Crystal	Space group	System	Functional	Remark	Result
BaTiIr<sub>6</sub>Si<sub>4</sub>	P6/mmm, #191	-	LDA	-	spin polarisation near the Fermi level 28.57 %; largest spin moment on one atom 0.636 μB
PbSrRu<sub>2</sub>O<sub>6</sub>	Fm-3m, #225	-	PBEsol	-	spin polarisation near the Fermi level 14.93 %
WCoIr	Imma, #74	-	vdW-DF-cx	doubtful: the smearing may have much effect on the result	spin polarisation near the Fermi level -22.76 %; largest spin moment on one atom 0.638 μB
NdLaCo<sub>10</sub>	Pmmm, #47	biaxially strained by -1% in the (100) plane	PBE	doubtful	spin polarisation near the Fermi level -43.16 %
cubic MgCoTi4O8	F-43m	-	PBEsol	-	spin polarisation near the Fermi level -32.42 %
Mn<sub>2</sub>Fe<sub>2</sub>CoNi<sub>3</sub>	P4mm, #99	external pressure of 5 GPa	PBE	doubtful	spin polarisation near the Fermi level -4.32 %
PbFe2SnO6	P4/mmm	-	r2SCAN	-	spin polarisation near the Fermi level 32.75 %; largest spin moment on one atom 3.385 μB
C15 LuCo<sub>2</sub>	-	-	PBE	-	spin polarisation near the Fermi level -62.51 %; largest spin moment on one atom 1.177 μB
Sr2TiRuO6	P4/mmm	on the lattice of Ba2TiRuO6	r2SCAN	doubtful	spin polarisation near the Fermi level -88.50 %
TiNiCuAl	P4mm, #99	-	PBE	-	spin polarisation near the Fermi level 16.80 %; largest spin moment on one atom 0.337 μB
InGa<sub>2</sub>TiSb<sub>4</sub>	Pmm2, #25	lattice fixed to that of InGa<sub>2</sub>AlSb<sub>4</sub>	PBEsol	-	spin polarisation near the Fermi level 85.72 %; largest spin moment on one atom 0.716 μB
SrCaMn2Bi4	P4mm	-1.2% uniaxial strain along [100]	PBEsol	not the ground state	spin polarisation near the Fermi level -21.54 %; largest spin moment on one atom 3.786 μB; energy relative to the unstrained cell 0.644 meV/atom; uniaxial stress, positive in tension -0.674 GPa
Cs<sub>2</sub>NaCoF<sub>6</sub>	Fm-3m, #225	ε_[111] = -1%, uniaxial	PBEsol	-	spin polarisation near the Fermi level -100 %; largest spin moment on one atom 3.085 μB; energy relative to the unstrained cell 0.286 meV/atom; uniaxial stress, positive in tension -0.604 GPa
WReS<sub>2</sub>Se<sub>2</sub>	P-6m2, #187	external pressure of 2 GPa	PBE+D3(BJ)	-	spin polarisation near the Fermi level -8.81 %; largest spin moment on one atom 0.397 μB
LaCeH<sub>6</sub>	R-3m, #166	biaxially strained by -2.4% in the (11-20) plane	PBEsol	-	spin polarisation near the Fermi level 96.46 %; largest spin moment on one atom 0.885 μB; energy relative to the unstrained cell 6.860 meV/atom; mean in-plane stress, positive in tension -4.291 GPa
VAlO<sub>3</sub>	R-3, #148	biaxially strained by -1.5% in the (0001) plane	LAK	-	spin polarisation near the Fermi level 100 %; largest spin moment on one atom 1.843 μB
VSe<sub>2</sub>	-	atomically thin sheet	AM05	-	spin polarisation near the Fermi level -9.28 %
CrMnTe2	R3m	-	BLYP	doubtful: the average over energy may be far from the value at the Fermi level itself, and can even change the other way	spin polarisation near the Fermi level 98.21 %
Li<sub>3</sub>Ni<sub>3</sub>AgO<sub>8</sub>	R-3m, #166	biaxially strained by +1% in the (0001) plane	PBEsol	-	spin polarisation near the Fermi level 46.46 %; largest spin moment on one atom 0.576 μB; energy relative to the unstrained cell 1.537 meV/atom; mean in-plane stress, positive in tension 2.840 GPa
LiCo<sub>4</sub>PBi<sub>2</sub>	P4/mmm, #123	-	PBEsol	doubtful	spin polarisation near the Fermi level -12.82 %; largest spin moment on one atom 0.079 μB
Sr3HfRuO7	I4mm	-	PBE	-	spin polarisation near the Fermi level -46.99 %; largest spin moment on one atom 1.470 μB
GdRu<sub>2</sub>Ge<sub>2</sub>	I4/mmm, #139	-	PBEsol	doubtful	spin polarisation near the Fermi level -7.51 %
SrFeNC2	P4/mmm	on the lattice of SrFeNO2	PBE	doubtful	spin polarisation near the Fermi level 25.56 %
PdNi<sub>2</sub>	P-3m1, #164	ε_[0001] = -1%, uniaxial	PBEsol	doubtful	spin polarisation near the Fermi level -76.44 %